First-principles data

hexagonal TiB2 (space group P6/mmm, #191), magnesium diffusion by exchange with a vacancy, on the Ti sublattice, in a pair with one Ti vacancy by RPBE on r2SCAN geometries (remark: not checked against measurements; activation energies built on it missed their lab check) → migration barrier (within the (001) plane) 5.39 eV, upper bound on the migration barrier (in all three dimensions) 8.23 eV, top of the highest hop in which the guest moves (above the lowest guest-vacancy pair) 2.60 eV
3C-SiC, diffusion of interstitial molybdenum, path: the lowest for long-range travel, charge +1 by PBEsol (remark: not checked against measurements) → migration barrier 1.55 eV, migration volume (positive if pressure raises the barrier) 0.0 Å³, slope of the migration barrier with tensile biaxial strain in the (001) plane (minimum over orientations) -5 meV/%, slope of the migration barrier with tensile biaxial strain in the (001) plane (maximum over orientations) 9 meV/%, slope of the migration barrier with tensile strain under uniaxial stress along [110] (minimum over orientations) -22 meV/%, slope of the migration barrier with tensile strain under uniaxial stress along [110] (maximum over orientations) 32 meV/%
diffusion of the pair of substitutional In and a vacancy on Ni sites along the Σ5 (310)[001] symmetric tilt grain boundary in CsCl-type NiAl by r²SCAN (remark: not checked against measurements; a lower path may exist) → migration barrier (along [001]) 2.18 eV, migration barrier in the easiest direction minus the bulk's -0.56 eV, migration barrier in the easiest direction minus the bulk's, plus the segregation energy -3.23 eV
cubic ZrC (space group Fm-3m, #225), bismuth diffusion by exchange with a vacancy, on the C sublattice, in a pair with one C vacancy by PBEsol on r2SCAN geometries (remark: not checked against measurements; activation energies built on it missed their lab check) → migration barrier (in all three dimensions) 3.56 eV, top of the highest hop in which the guest moves (above the lowest guest-vacancy pair) 2.70 eV
IrAl (space group Pm-3m), La migration by the vacancy mechanism, on Al's site, paired with a vacancy of Al by RPBE on r2SCAN geometries (remark: not checked against measurements; an upper bound; activation energies built on it missed their lab check) → migration barrier (in all three dimensions) 1.96 eV, top of the highest hop in which the guest moves (above the lowest guest-vacancy pair) 0.35 eV
hexagonal Ti2AlN (space group P6_3/mmc, #194), diffusion of interstitial iron by PBEsol on r2SCAN geometries (remark: not checked against measurements) → migration barrier (within the (001) plane) 0.40 eV, upper bound on the migration barrier (in all three dimensions) 4.78 eV, solution energy at the highest saddle (against bulk Fe) 2.32 eV
hexagonal VN (space group P-6m2, #187), lanthanum diffusion by exchange with a vacancy, substituting for V, as a complex with a vacant V site by r²SCAN (remark: not checked against measurements; a structure wasn't relaxed in its final electronic state; activation energies built on it missed their lab check) → migration barrier (within the (001) plane) 3.44 eV, upper bound on the migration barrier (in all three dimensions) 3.95 eV, top of the highest hop in which the guest moves (above the lowest guest-vacancy pair) 0.93 eV
trigonal W2C (space group P-31m, #162), indium diffusion by exchange with a vacancy, on the W sublattice, in a pair with one W vacancy by r²SCAN (remark: not checked against measurements; activation energies built on it missed their lab check) → migration barrier (within the (001) plane) 3.63 eV, upper bound on the migration barrier (in all three dimensions) 3.90 eV, top of the highest hop in which the guest moves (above the lowest guest-vacancy pair) 3.63 eV